Within r2SCAN+rVV10, C18H20O2 (space group P-1) is found to have a me* (DOS) of 7.1 m₀, an effective DOS Nc (T = 300 K) of 4.8e+20 cm^-3, an energy difference between the first and second conduction bands of 0.03 eV, a hole eff. mass of 7.5 m₀, a mdh* of 8.5 m₀ and a Nv at 300 K of 6.3e+20 cm^-3.